Calculated properties

| compound | space group | method | calculated band gap [eV] |
|---|---|---|---|
| Sr2H3B5O11 | C2 | HSE06 | 7.4 |
| Sr₃As₂ | No. 164 | HSE06 | 1.3 |